First-principles data

| crystal | space group | functional | theoretical VBM–CBM gap [eV] |
|---|---|---|---|
| In₄GaAl₃P₈ | #1 | HSE06 | 2.36 |